First-principles data

C15H15NO5 (P-1)
functional: r2SCAN+rVV10 shifted to the HSE06 gap
absorption threshold for vertical transitions at α = 1 μm⁻¹: 3.50 eV
calculated absorption onset relative to the band gap: 0.09 eV
absorption threshold for vertical transitions at α = 10 μm⁻¹: 3.56 eV
α_dir(589 nm): 0.00 per μm
ideal PCE at 0.5 μm absorber thickness (direct transitions only): 1.2 %

Ca10(PO4)6Se (P-3)
functional: r2SCAN shifted to the HSE06 gap
absorption threshold for vertical transitions at α = 1 μm⁻¹: 5.62 eV
calculated absorption onset relative to the band gap: 0.65 eV
absorption threshold for vertical transitions at α = 10 μm⁻¹: 5.73 eV
α_dir(589 nm): 0.00 per μm
ideal PCE at 0.5 μm absorber thickness (direct transitions only): 0.0 %